Calculated properties

When the gas-phase abstraction RuH2(PF3)4 + H → RuH(PF3)4 + H2 is calculated with transition-state theory with Eckart tunneling on ωB97M-V//ωB97X-D3(BJ) (remark: not checked against measurements), the log10 of the bimolecular rate constant in cm³/(molecule·s) at 100 °C (high-pressure limit) is -11.2, the log10 of the bimolecular rate constant in cm³/(molecule·s) at 200 °C (high-pressure limit) is -11.0, the log10 of the bimolecular rate constant in cm³/(molecule·s) at 300 °C (high-pressure limit) is -10.8 and the log10 of the bimolecular rate constant in cm³/(molecule·s) at 400 °C (high-pressure limit) is -10.7.
We ran G0W0@ωB97X-D3(BJ)//ωB97X-D3(BJ) on gaseous YBr (name: yttrium monobromide) (remark: not checked against measurements) and found that its binding energy of occupied level 1 counted down from the HOMO, degenerate levels counted once is 6.4 eV, its binding energy of occupied level 2 counted down from the HOMO, degenerate levels counted once is 10.8 eV, its binding energy of occupied level 3 counted down from the HOMO, degenerate levels counted once is 11.5 eV, its binding energy of occupied level 4 counted down from the HOMO, degenerate levels counted once is 23.2 eV and its binding energy of occupied level 5 counted down from the HOMO, degenerate levels counted once is 34.2 eV.
We ran DFT-HSE06 on m-ZrO$_{2}$ (space group P21/c) with substitutional Y at 3.12% and Gd at 3.12% of cation sites plus charge-compensating vacancies at 1.56% of O sites (cell and ions relaxed to zero stress, single Zr$_{30}$YGdO$_{63}$ SQS cell) (remark: not checked against measurements) and found that its shortest pseudocubic lattice parameter is 5.184 angstrom, its intermediate pseudocubic lattice parameter is 5.208 angstrom and its longest edge of the pseudocubic cell is 5.346 angstrom.
We ran rev-vdW-DF2 on the elementary step cyclo[CCCHCH(O)CHCH]* + O* -> cyclo[CCCHCCH(O)CH]* + OH* on the Ir(100) surface and found that its transition-state C–H bond length for the bond being broken is 1.58 angstrom, its TS H···O distance (bond formation) is 1.12 angstrom, its abs(ν$_{imag}$) at the TS, rigid slab is 661 1/cm, its net Bader charge of the adsorbate at the transition state is -1.53 e and its ΔE$_{ZPE}$‡ for the forward reaction is -0.16 eV.
When the third transition state in the aqueous cleavage of the Zn-O bond of Zn(OH)(H2O)2-OIn(OH)2(H2O) (a cluster model of an oxide of In, Ga, Zn or Sn, such as IGZO or ITO) by oxalic acid (3 further explicit waters, etchant at 1 mol/L, a path on which the metal first binds the new group; at this point: Zn-O breaks) is calculated with B3LYP-D4/C-PCM, the length of the Zn–O bond to the leaving group is 2.725 angstrom and the imag. freq. (abs. value) is 86 1/cm.
When the first intermediate in the aqueous cleavage of the Si-Si bond of Si(OH)3-Si(SiH3)(GeH3)2 (a cluster model of SiGe) by HF2⁻ (3 further explicit waters, etchant at 1 mol/L, associative path; at this point: adduct) is calculated with B3LYP-D4/C-PCM, the Si-Si bond distance (bond to the leaving group) is 2.357 angstrom, the silicon–fluorine distance in the new bond is 1.826 angstrom and the angle of the new bond relative to the bond to the leaving group is 86 °.
When an O atom (bonded to 3 In and 1 Ga; 2.90 Å from the defect) (the higher in coupling of 2 such) at an O vacancy (charge 0; the missing O was bonded to 3 In and 1 Ga; nearest metals Ga at 1.6 Å, In at 2.0 Å, In at 2.3 Å, In at 2.7 Å and Ga at 3.4 Å) in amorphous In-Ga-O with In:Ga = 3:1 is calculated with DFT-r2SCAN (remark: such values missed their lab check; a learned potential made the glass; it may ionize in a larger cell), the electric quadrupole coupling constant C_Q of the O-17 nucleus is 2.03 MHz and the η$_{Q}$ is 0.62.
We ran transition-state theory on RPBE//r2SCAN+rVV10 on the ligand transfer F* + AlCl(CH3)2 → CH3* + AlFCl(CH3), which hands CH3 to a top La atom (originally bonded to 9 F; already with 2 CH3 in place of as many F) on LaF3(0001) (1.33 nm² cell) (remark: r2SCAN+rVV10 missed its lab check on barriers; a higher saddle may lie on the way) and found that its log10 of the rate per vacant site in s⁻¹ for barrier crossing from the gas phase, 1 Torr and 350 °C is -14.6, its log10 of the surface reaction rate constant in s⁻¹ at 150 °C, from the adsorbed state is -13.3, its log10 of the surface reaction rate constant in s⁻¹ at 250 °C, from the adsorbed state is -8.4 and its log10 of the surface reaction rate constant in s⁻¹ at 350 °C, from the adsorbed state is -5.1.
When aluminum arsenide (F$\bar{4}$3m, No. 216) (under uniaxial tension along [210], all other stress components relaxed) is calculated with RPBE, the true tensile stress at 1% strain is 0.89 GPa, the true tensile stress at 2.5% strain is 2.23 GPa, the true tensile stress at 5% strain is 4.39 GPa, the true tensile stress at 7.5% strain is 6.42 GPa, the true tensile stress at 10% strain is 8.29 GPa and the true tensile stress at 12.5% strain is 9.93 GPa.
When an O atom (bonded to 2 Ga and 1 Zn; 2.48 Å from the defect) at an O vacancy holding two H (charge +2; as one H on metal and a hydroxyl; the missing O was bonded to 2 Ga and 1 Zn; nearest metals Ga at 1.8 Å, Ga at 2.1 Å, Zn at 2.5 Å, Ga at 2.9 Å and Ga at 3.1 Å) in amorphous Ga-Zn oxide (Ga:Zn = 5:1) is calculated with DFT-r2SCAN (remark: not checked against measurements; a learned potential made the glass; without the cell's charged background, about 0.2 eV higher per unit of positive charge; with the core hole its sign may differ), the initial-state oxygen 1s core-electron binding energy minus its mean value in the film without defects is 0.42 eV and the initial-state chemical shift of the O 1s XPS binding energy from the same atom's defect-free value is 0.66 eV.
When HF$_{2}$⁻-mediated Ge–O bond cleavage in Ge(GeH$_{3}$)$_{2}$(OH)–OGeH$_{3}$ in water, a cluster model of germanium's native oxide (3 additional explicit water molecules, 1 M etchant, associative mechanism) is calculated with LC-ωPBE-D3(BJ)/SMD//B3LYP-D4 (remark: this method missed its lab check; no saddle was found, so a constrained structure stands in for it; in ωB97M-V/SMD it lies below a neighboring minimum, so is no barrier from that side), the Gibbs free energy change ΔG on going from the separated reactants to the second TS (Ge–O scission) at 25 °C is 35.0 kJ/mol.
When the fourth intermediate in the aqueous cleavage of the Si-N bond of SiF2-NH in the ring SiF2NH(SiH2NH)3 (a cluster model of silicon nitride) by HF (3 further explicit waters, etchant at 1 mol/L, associative path; at this point: adduct) is calculated with B3LYP-D4/C-PCM, the length of the Si–N bond to the leaving group is 1.766 angstrom, the silicon–oxygen distance in the new bond is 1.916 angstrom and the angle of the new bond relative to the bond to the leaving group is 92 °.
We ran r2SCAN+rVV10 on Rh on Sb's site in stibnite Sb2S3 (Pnma) (on the 4c site with 5 S neighbours at a mean 2.70 Å) (remark: this charge state isn't settled) and found that its nearest-neighbor Rh-S distance (charge state -2) is 2.34 angstrom, its off-center distance of the Rh dopant, charge state -2 is 0.37 angstrom, its nearest-neighbor Rh-S distance (charge state -4) is 2.34 angstrom and its off-center distance of the Rh dopant, charge state -4 is 0.42 angstrom.
We ran transition-state theory on rev-vdW-DF2//r2SCAN+rVV10 on the reaction N-SiH(NMe2)2* + N → N-Si(NMe2)2* + NH (hydrogen abstraction by a radical; following N-H* + SiH(NMe2)3 → N-SiH(NMe2)2* + HNMe2; the grafted Si is bonded to one NH of the surface) on (0001) surface of β-Si$_{3}$N$_{4}$ covered with NH$_{2}$ (6.0 nm⁻²) and NH (6.0 nm⁻²) (simulation cell of area 1.50 nm²) (remark: not checked against measurements; the products lie above the transition state) and found that its base-10 logarithm of the forward reaction rate constant (s⁻¹) from the adsorbed complex at 300 °C is 10.7.
We ran r2SCAN-D4/SMD//B3LYP-D4 on the aqueous cleavage of the Si-N bond of Si(NH2)(OH)2-N(SiH3)2 (a cluster model of silicon nitride) by HO2⁻ (keeping its O-O bond) (3 further explicit waters, etchant at 1 mol/L, associative path) (remark: this method missed its lab check; the change with temperature is unreliable; ωB97M-V's Si-N barriers are far below those from measured etch rates) and found that its log10 of the Eyring rate constant per bond (s⁻¹) at 80 °C and 1 M etchant is 4.8.
When wurtzite-type ZnO with cadmium substituted on 25% of the cation sites ((0001) film, biaxial strain ε = -1%, one Zn$_{36}$Cd$_{12}$O$_{48}$ quasirandom cell, lowest-lying unconstrained +P to −P path found, 48 f.u.) is calculated with r2SCAN+rVV10 (remark: not checked against measurements), the ferroelectric switching energy barrier is 65.7 meV per formula unit.
We ran PBEsol on HSE06 geometries on a Hf atom occupying an Al lattice site in w-aluminum nitride (charge -1, spin 1, about Cs symmetry, nucleus: Al with 4 N at 1.87 to 1.90 Å, 3.07 Å from the atom with the most spin) (remark: the ground state is unsure) and found that its ²⁷Al quadrupolar coupling constant is -1.47 MHz and its Voronoi spin population of the atom is 0.017 electrons.
When interstitial F in ordered Mg$_{0.25}$Zn$_{0.75}$Se (P$\bar{4}$3m, No. 215) (alloy with an ordered atomic arrangement) is calculated with r2SCAN with HSE06 band edges (remark: a lower state may be missing; a further charge may be stable), the highest stable charge state is 1 e and the lowest stable charge state is -1 e.
When SiI$_{2}$/Si-covered δ-Ni$_{2}$Si(100) (b < a < c, Ni-terminated, 13.4 Si/nm²) (A = 1.05 nm²) is calculated with r2SCAN+rVV10//rev-vdW-DF2 (remark: the same calculation in rev-vdW-DF2 missed its lab check on clean surfaces; the surface itself rearranges), the adsorption energy (negative values indicate binding) is -2.71 eV.
We ran r2SCAN on HSE06 geometries on a complex of a C atom occupying a B lattice site and a C atom occupying a B lattice site in c-boron nitride (charge -1, spin 1/2, about C1 symmetry, nucleus: B with 4 N at 1.53 to 1.56 Å, 2.5 Å from the atom with the most spin) (remark: this charge is never the stable one; in a test radical the isotropic part was over 25% off the all-electron value) and found that its isotropic hyperfine parameter a for ¹¹B is 18.8 MHz and its A$_{dip}$(¹¹B) (A∥ = A$_{iso}$ + 2A_dip) is 1.79 MHz.
We ran DFT-HSE06 on a Sc atom occupying a Zn lattice site in ordered inverse spinel zinc orthostannate (P4$_{1}$22, No. 91) (Wyckoff 4a site, 6-fold coordinated by O, mean neighbour distance 2.13 Å) and found that its nearest-neighbor Sc-O distance (charge state +1) is 2.04 angstrom and its off-center distance of the Sc dopant, charge state +1 is 0.01 angstrom.
When an O vacancy next to 2 substitutional N on 2 neighboring O sites, near the interface of amorphous Al$_{2}$O$_{3}$ on amorphous InGaZnO$_{4}$ (0.6 Å deep in a-Al$_{2}$O$_{3}$, measured from interface 1) is calculated with HISS (remark: one site in one model; shallow levels aren't counted; involves a charge at which two N have bonded as N2 or its anion; includes a wider rearrangement of the stack), the equilibrium charge state for E$_{F}$ = E$_{VBM}$ of a-InGaZnO$_{4}$ is 6 e.
When a complex of a Ge atom occupying a Si lattice site and a F atom occupying a C lattice site in 4H-silicon carbide (4H polytype, charge +3, on the C site with 4 Si at 1.88 to 1.90 Å and the Si site with 4 C at 1.89 to 1.90 Å, atom: C with 3 Si at 1.88 to 1.93 Å and 1 Ge at 1.89 Å, 1.9 Å from the defect) is calculated with HSE06 ΔSCF on r2SCAN geometries (remark: such values missed their lab check), the C 1s core-level shift relative to the same site in the perfect crystal is 1.55 eV and the C 1s core-level binding energy shift relative to the average over C sites in the perfect crystal is 1.57 eV.
We ran r2SCAN+rVV10 on layered hexagonal phase of Al$_{0.75}$Sc$_{0.25}$N with hafnium on 6.25% of the cation sites and a compensating cation-vacancy concentration of 2.08% of those sites, constrained to stay flat (in-plane cell vectors of the wurtzite phase's (0001) plane scaled by -2% biaxial strain, one special quasi-random Al$_{32}$Sc$_{12}$Hf$_{3}$N$_{48}$ cell) and found that its cell volume per cation is 20.55 Å3, its lattice constant ratio (c/a) is 1.437 and its (σ$_{xx}$ + σ$_{yy}$)/2 with z along the plane normal, tensile positive is -32.9 GPa.